r²SCAN gives Fr2RbGdF6 (space group Fm-3m) an other spins edge below the valence band top of 0.91 eV and an other spins edge above the conduction band bottom of 0.05 eV.
r2SCAN+U predicts that calcium lanthanum vanadium oxide (CaLa2VO6) (space group P21/c) has an other spins edge below the valence band top of 1.54 eV and an other spins edge above the conduction band bottom of 0.67 eV.
r²SCAN gives K3GdSi2O7 (space group P63/mcm) an other spins edge below the valence band top of 0.03 eV and an other spins edge above the conduction band bottom of 0.01 eV.
r2SCAN+U gives HgCr2O4 (space group Fd-3m) an other spins edge below the valence band top of 0.90 eV and an other spins edge above the conduction band bottom of 0.41 eV.
r2SCAN+U gives calcium plutonium chloride (CaPuCl6) (space group R-3) an other spins edge below the valence band top of 0.40 eV and an other spins edge above the conduction band bottom of 1.08 eV.
r2SCAN+rVV10 gives sodium bismuth manganese selenide (Na3Bi2MnSe6) (space group P-1) an other spins edge below the valence band top of 0.07 eV and an other spins edge above the conduction band bottom of 1.62 eV.
r2SCAN+U gives NaMgTiCl6 (space group C2/c) an other spins edge below the valence band top of 1.69 eV and an other spins edge above the conduction band bottom of 0.65 eV.
r2SCAN+U gives CsCuNiF5 (space group Imma) an other spins edge below the valence band top of 0.03 eV and an other spins edge above the conduction band bottom of 2.01 eV.
r²SCAN predicts that cesium sodium americium fluoride (Cs2NaAmF6) (space group Fm-3m) has an other spins edge below the valence band top of 4.03 eV and an other spins edge above the conduction band bottom of 2.58 eV.
r2SCAN+U gives yttrium nickel aluminum oxide (Y2NiAlO6) (space group P21/c) an other spins edge below the valence band top of 0.45 eV and an other spins edge above the conduction band bottom of 1.65 eV.
r2SCAN+U predicts that sodium strontium uranium oxide (Na3Sr2UO6) (space group C2/m) has an other spins edge below the valence band top of 1.41 eV and an other spins edge above the conduction band bottom of 0.23 eV.
r2SCAN+U predicts that KTl2UBr6 (space group R3) has an other spins edge below the valence band top of 1.96 eV and an other spins edge above the conduction band bottom of 0.12 eV.
r2SCAN+U gives Ba2CuMgFe2F14 (space group C2/c) an other spins edge below the valence band top of 0.64 eV and an other spins edge above the conduction band bottom of 0.09 eV.
r2SCAN+rVV10 predicts that rubidium yttrium uranium telluride (Rb4Y3UTe8) (space group R-3m) has an other spins edge below the valence band top of 1.28 eV and an other spins edge above the conduction band bottom of 0.10 eV.
r²SCAN predicts that Na2Cr2AsSe6 (space group C2/m) has an other spins edge below the valence band top of 0.23 eV and an other spins edge above the conduction band bottom of 1.81 eV.
r2SCAN+U gives Pb2VO(AsO4)2 (space group P21/c) an other spins edge below the valence band top of 0.78 eV and an other spins edge above the conduction band bottom of 0.77 eV.